Computed values

## Th4CoPd14In intermetallic (C2/m), (2 0 -1)-oriented surface
DFT (PBEsol) results
surface energy σ: 1.69 J m-2

## TiMo6Mn intermetallic (R-3m), (32-51)-oriented surface
DFT (PBEsol) results
surface energy σ: 3.22 J m-2

## palladium selenide Pd3Se (Cmcm), (1 1 2)-oriented surface
r2SCAN meta-GGA results
surface energy σ: 0.84 J m-2

## triiron aluminide (Fe3Al) (Pm-3n), (1 0 0)-oriented surface
r2SCAN meta-GGA results
surface energy σ: 2.18 J m-2